lithium mercury indium telluride (LiHg₂InTe₄) (space group I-4), temperature: 600, bands: hse06, carriers: holes, doping: 19 | AMSET without the carriers' screening of phonons (r2SCAN's bands fitted to HSE06's, with spin-orbit coupling) | Seebeck coefficient with 10¹⁹ holes per cm³ at 600 K by AMSET: 371 μV/K | peak power factor with holes at 600 K by AMSET: 9.4 μW/(cm K²) | peak power factor with holes at 600 K by AMSET along the best axis: 9.5 μW/(cm K²) | ratio of the best axis's peak power factor with holes at 600 K by AMSET to the worst axis's at that doping: 1.0 | peak figure of merit with holes at 600 K for an assumed lattice: 0.41
RuP4 (space group P41212), temperature: 600, bands: hse06, carriers: holes, doping: 19 | AMSET without the carriers' screening of phonons (r2SCAN's bands fitted to HSE06's, with spin-orbit coupling) | Seebeck coefficient with 10¹⁹ holes per cm³ at 600 K by AMSET: 501 μV/K | peak power factor with holes at 600 K by AMSET: 78.0 μW/(cm K²) | peak power factor with holes at 600 K by AMSET along the best axis: 86.2 μW/(cm K²) | ratio of the best axis's peak power factor with holes at 600 K by AMSET to the worst axis's at that doping: 1.4 | peak figure of merit with holes at 600 K for an assumed lattice: 1.97
CaSb₂Te₄ (space group R-3m), temperature: 600, bands: hse06, carriers: holes, doping: 19 | AMSET without the carriers' screening of phonons (r2SCAN's bands fitted to HSE06's, with spin-orbit coupling) | Seebeck coefficient with 10¹⁹ holes per cm³ at 600 K by AMSET: 281 μV/K | peak power factor with holes at 600 K by AMSET: 4.1 μW/(cm K²) | peak power factor with holes at 600 K by AMSET along the best axis: 5.6 μW/(cm K²) | ratio of the best axis's peak power factor with holes at 600 K by AMSET to the worst axis's at that doping: 5.2 | peak figure of merit with holes at 600 K for an assumed lattice: 0.21
sulvanite-type Cu3VTe4 (space group P-43m), temperature: 600, bands: hse06, carriers: holes, doping: 19 | AMSET without the carriers' screening of phonons (r2SCAN's bands fitted to HSE06's, with spin-orbit coupling) | Seebeck coefficient with 10¹⁹ holes per cm³ at 600 K by AMSET: 361 μV/K | peak power factor with holes at 600 K by AMSET: 33.1 μW/(cm K²) | peak power factor with holes at 600 K by AMSET along the best axis: 33.1 μW/(cm K²) | ratio of the best axis's peak power factor with holes at 600 K by AMSET to the worst axis's at that doping: 1.0 | peak figure of merit with holes at 600 K for an assumed lattice: 1.14
silver copper tantalum telluride (Ag₂CuTaTe₄) (space group P-42m), temperature: 600, bands: hse06, carriers: holes, doping: 19 | AMSET without the carriers' screening of phonons (r2SCAN's bands fitted to HSE06's, with spin-orbit coupling) | Seebeck coefficient with 10¹⁹ holes per cm³ at 600 K by AMSET: 414 μV/K | peak power factor with holes at 600 K by AMSET: 23.6 μW/(cm K²) | peak power factor with holes at 600 K by AMSET along the best axis: 25.8 μW/(cm K²) | ratio of the best axis's peak power factor with holes at 600 K by AMSET to the worst axis's at that doping: 1.3 | peak figure of merit with holes at 600 K for an assumed lattice: 0.87
AgAuGaAlTe4 (space group I-4), temperature: 600, bands: hse06, carriers: holes, doping: 19 | AMSET without the carriers' screening of phonons (r2SCAN's bands fitted to HSE06's, with spin-orbit coupling) | Seebeck coefficient with 10¹⁹ holes per cm³ at 600 K by AMSET: 347 μV/K | peak power factor with holes at 600 K by AMSET: 16.2 μW/(cm K²) | peak power factor with holes at 600 K by AMSET along the best axis: 16.4 μW/(cm K²) | ratio of the best axis's peak power factor with holes at 600 K by AMSET to the worst axis's at that doping: 1.1 | peak figure of merit with holes at 600 K for an assumed lattice: 0.57
Cu₃BO₃ (copper(I) borate) (space group R-3c), temperature: 600, bands: hse06, carriers: holes, doping: 19 | AMSET without the carriers' screening of phonons (r2SCAN's bands fitted to HSE06's, with spin-orbit coupling) | Seebeck coefficient with 10¹⁹ holes per cm³ at 600 K by AMSET: 381 μV/K | peak power factor with holes at 600 K by AMSET: 3.0 μW/(cm K²) | peak power factor with holes at 600 K by AMSET along the best axis: 3.1 μW/(cm K²) | ratio of the best axis's peak power factor with holes at 600 K by AMSET to the worst axis's at that doping: 1.0 | peak figure of merit with holes at 600 K for an assumed lattice: 0.16
Tl₂CuZnScTe₄ (space group R3m), temperature: 600, bands: hse06, carriers: holes, doping: 19 | AMSET without the carriers' screening of phonons (r2SCAN's bands fitted to HSE06's, with spin-orbit coupling) | Seebeck coefficient with 10¹⁹ holes per cm³ at 600 K by AMSET: 310 μV/K | peak power factor with holes at 600 K by AMSET: 6.3 μW/(cm K²) | peak power factor with holes at 600 K by AMSET along the best axis: 8.1 μW/(cm K²) | ratio of the best axis's peak power factor with holes at 600 K by AMSET to the worst axis's at that doping: 3.2 | peak figure of merit with holes at 600 K for an assumed lattice: 0.30
silver mercury aluminum telluride (AgHg₂AlTe₄) (space group I-42m), temperature: 600, bands: hse06, carriers: holes, doping: 19 | AMSET without the carriers' screening of phonons (r2SCAN's bands fitted to HSE06's, with spin-orbit coupling) | Seebeck coefficient with 10¹⁹ holes per cm³ at 600 K by AMSET: 380 μV/K | peak power factor with holes at 600 K by AMSET: 10.9 μW/(cm K²) | peak power factor with holes at 600 K by AMSET along the best axis: 10.9 μW/(cm K²) | ratio of the best axis's peak power factor with holes at 600 K by AMSET to the worst axis's at that doping: 1.0 | peak figure of merit with holes at 600 K for an assumed lattice: 0.46
In₄AsP₃ (space group P-43m) | AMSET without the carriers' screening of phonons (r2SCAN's bands fitted to HSE06's, with spin-orbit coupling) | Seebeck coefficient with 10¹⁹ holes per cm³ at 600 K by AMSET: 402 μV/K | rate at which polar phonons scatter holes in the pure crystal at 600 K: 55.8 per ps | ratio of the best axis's peak power factor with holes at 600 K by AMSET to the worst axis's at that doping: 1.0
copper tungsten oxide (Cu₄WO₅) (space group I-4), temperature: 600, bands: hse06, carriers: holes, doping: 19 | AMSET without the carriers' screening of phonons (r2SCAN's bands fitted to HSE06's, with spin-orbit coupling) | Seebeck coefficient with 10¹⁹ holes per cm³ at 600 K by AMSET: 509 μV/K | peak power factor with holes at 600 K by AMSET: 10.4 μW/(cm K²) | peak power factor with holes at 600 K by AMSET along the best axis: 32.2 μW/(cm K²) | ratio of the best axis's peak power factor with holes at 600 K by AMSET to the worst axis's at that doping: 680.1 | peak figure of merit with holes at 600 K for an assumed lattice: 0.42
gold aluminum telluride (AuAlTe₂) (space group I-42d), temperature: 600, bands: hse06, carriers: holes, doping: 19 | AMSET without the carriers' screening of phonons (r2SCAN's bands fitted to HSE06's, with spin-orbit coupling) | Seebeck coefficient with 10¹⁹ holes per cm³ at 600 K by AMSET: 328 μV/K | peak power factor with holes at 600 K by AMSET: 15.1 μW/(cm K²) | peak power factor with holes at 600 K by AMSET along the best axis: 16.1 μW/(cm K²) | ratio of the best axis's peak power factor with holes at 600 K by AMSET to the worst axis's at that doping: 1.1 | peak figure of merit with holes at 600 K for an assumed lattice: 0.50
FeSi-type osmium monosilicide, temperature: 600, bands: hse06, carriers: holes, doping: 19 | AMSET without the carriers' screening of phonons (r2SCAN's bands fitted to HSE06's, with spin-orbit coupling) | Seebeck coefficient with 10¹⁹ holes per cm³ at 600 K by AMSET: 435 μV/K | peak power factor with holes at 600 K by AMSET: 36.2 μW/(cm K²) | peak power factor with holes at 600 K by AMSET along the best axis: 36.2 μW/(cm K²) | ratio of the best axis's peak power factor with holes at 600 K by AMSET to the worst axis's at that doping: 1.0 | peak figure of merit with holes at 600 K for an assumed lattice: 1.12
silver tantalum telluride (Ag₃TaTe₄) (space group P-43m), temperature: 600, bands: hse06, carriers: holes, doping: 19 | AMSET without the carriers' screening of phonons (r2SCAN's bands fitted to HSE06's, with spin-orbit coupling) | Seebeck coefficient with 10¹⁹ holes per cm³ at 600 K by AMSET: 373 μV/K
delafossite CuRhO₂ (space group R-3m), temperature: 600, bands: hse06, carriers: holes, doping: 19 | AMSET without the carriers' screening of phonons (r2SCAN's bands fitted to HSE06's, with spin-orbit coupling) | Seebeck coefficient with 10¹⁹ holes per cm³ at 600 K by AMSET: 593 μV/K
Cu₂GeO₃ (space group Cmc2₁), temperature: 600, bands: hse06, carriers: holes, doping: 19 | AMSET without the carriers' screening of phonons (r2SCAN's bands fitted to HSE06's, with spin-orbit coupling) | Seebeck coefficient with 10¹⁹ holes per cm³ at 600 K by AMSET: 472 μV/K | peak power factor with holes at 600 K by AMSET: 3.5 μW/(cm K²) | peak power factor with holes at 600 K by AMSET along the best axis: 6.6 μW/(cm K²) | ratio of the best axis's peak power factor with holes at 600 K by AMSET to the worst axis's at that doping: 19.6 | peak figure of merit with holes at 600 K for an assumed lattice: 0.18